DFT results

amorphous HfO2 surface bearing 6.7 OH groups per nm², HfCl4 adsorbed on a full inhibitor layer of aniline (bound by aniline + OH* → C6H6N* + H2O; 4.2 per nm²), 1.19 nm² slab cell, gas phase at 10 Pa; transition-state theory on r2SCAN+rVV10 (remark: not checked against measurements; one patch of a glass that a learned potential made; with estimated vibrations); log10 of the equilibrium fractional coverage by the intact molecule, ignoring reactions (250 °C) -8.8
amorphous SiO2 with 4.1 OH per nm², bis(cyclopentadienyl)ruthenium adsorbed on a full inhibitor layer of acetic acid (bound by AcOH + OH* → C2H3O2* + H2O; 3.4 per nm²), 1.45 nm² cell, gas at 10 Pa; transition-state theory on optB88-vdW//r2SCAN+rVV10 (remark: not checked against measurements; one patch of a glass that a learned potential made; the slab has a lower form; with estimated vibrations); log10 of the equilibrium fractional coverage by the intact molecule, ignoring reactions (250 °C) -4.9
amorphous Si3N4 with 4.3 NH2 and 4.3 NH per nm², triethylaluminium adsorbed, 1.16 nm² cell, gas at 10 Pa; transition-state theory on HSE06-D3(BJ)//r2SCAN+rVV10 (remark: not checked against measurements; one patch of a glass that a learned potential made; the slab has a lower form); log10 of the equilibrium fractional coverage by the intact molecule, ignoring reactions (250 °C) 0.0
clean Mo(110), MoO2Br2 adsorbed on a full inhibitor layer of acetic acid (bound by AcOH → C2H3O* + O* + ½ H2; 3.9 per nm²), 1.54 nm² slab cell, gas phase at 10 Pa; transition-state theory on optB88-vdW//r2SCAN+rVV10 (remark: not checked against measurements; with estimated vibrations); log10 of the equilibrium fractional coverage by the intact molecule, ignoring reactions (400 °C) -0.8
clean W(110), methoxo(methyl)bis(methylcyclopentadienyl)hafnium adsorbed on a full inhibitor layer of butanethiol (bound by BuSH → C4H9* + S* + ½ H2; 2.7 per nm²), 1.48 nm² slab cell, gas phase at 10 Pa; transition-state theory on rev-vdW-DF2//r2SCAN+rVV10 (remark: not checked against measurements; with estimated vibrations); log10 of the equilibrium fractional coverage by the intact molecule, ignoring reactions (250 °C) -8.0
amorphous Al2O3 surface bearing 7.2 OH groups per nm², MoCl5 adsorbed on a full inhibitor layer of hexafluoroacetylacetone (enol) (bound by Hhfac + OH* → C5HO2F6* + H2O; 2.7 per nm²), less one molecule per cell,, 1.11 nm² slab cell, gas phase at 10 Pa; transition-state theory on r2SCAN+rVV10 (remark: not checked against measurements; one patch of a glass that a learned potential made; the slab has a lower form; with estimated vibrations); log10 of the equilibrium fractional coverage by the intact molecule, ignoring reactions (400 °C) -6.6
TiN(100) (clean surface), bis(cyclopentadienyl)dihydridomolybdenum adsorbed on a full inhibitor layer of aniline (bound by aniline → C6H6N* + ½ H2; 4.5 per nm²), 1.78 nm² slab cell, gas phase at 10 Pa; transition-state theory on r2SCAN+rVV10 (remark: not checked against measurements; its electronic state is in doubt; with estimated vibrations); log10 of the equilibrium fractional coverage by the intact molecule, ignoring reactions (250 °C) -8.7
clean Ru(0001), tetrakis(ethylmethylamido)hafnium adsorbed on a full inhibitor layer of acetic acid (bound by AcOH → C2H3O2* + ½ H2; 7.6 per nm²), 1.57 nm² slab cell, gas phase at 10 Pa; transition-state theory on r2SCAN+rVV10 (remark: not checked against measurements; the inhibitors move aside, over an unknown barrier; with estimated vibrations); log10 of the equilibrium fractional coverage by the intact molecule, ignoring reactions (250 °C) -10.6
disordered RuO2 layer on Ru(0001), with 3.8 OH per nm² (a model of ruthenium's native oxide), tricarbonyl(trimethylenemethane)ruthenium adsorbed on a full inhibitor layer of bis(dimethylamino)dimethylsilane (bound by SiMe2(NMe2)2 + H* → SiC4H12N* + C2H7N; 1.9 per nm²), less one molecule per cell,, 1.57 nm² cell, gas at 10 Pa; transition-state theory on rev-vdW-DF2//r2SCAN+rVV10 (remark: not checked against measurements; its electronic state is in doubt; one patch of a glass that a learned potential made; with estimated vibrations); log10 of the equilibrium fractional coverage by the intact molecule, ignoring reactions (250 °C) -7.9
bare Cu(111), H2O adsorbed on a full inhibitor layer of 3-hexyne (bound by hexyne → C6H9* + ½ H2; 2.7 per nm²), 1.48 nm² cell, gas at 10 Pa; transition-state theory on r2SCAN+rVV10 (remark: this method missed its lab check on layers' densities and losses); log10 of the equilibrium fractional coverage by the intact molecule, ignoring reactions (250 °C) -6.9
Si(100)-(2×1) surface with one OH and one H per dimer and all OH groups aligned on one side of the row, HfCl4 adsorbed, 1.18 nm² slab cell, gas phase at 10 Pa; transition-state theory on rev-vdW-DF2//r2SCAN+rVV10 (remark: not checked against measurements); log10 of the equilibrium fractional coverage by the intact molecule, ignoring reactions (250 °C) -4.4
amorphous TiO2 surface bearing 4.1 OH groups per nm², dichlorobis(cyclopentadienyl)hafnium adsorbed, 1.46 nm² slab cell, gas phase at 10 Pa; transition-state theory on r2SCAN+rVV10 (remark: not checked against measurements; one patch of a glass that a learned potential made); log10 of the equilibrium fractional coverage by the intact molecule, ignoring reactions (250 °C) -2.5
amorphous Ta2O5 surface bearing 4.7 OH groups per nm², H2 adsorbed on a full inhibitor layer of acetylacetone (enol) (bound by Hacac + OH* → C5H7O2* + H2O; 3.1 per nm²), 1.27 nm² slab cell, gas phase at 10 Pa; transition-state theory on ωB97M-V//r2SCAN+rVV10 (remark: r2SCAN+rVV10 missed its lab check on layers' densities and losses; one patch of a glass that a learned potential made; the slab has a lower form); log10 of the equilibrium fractional coverage by the intact molecule, ignoring reactions (250 °C) -7.1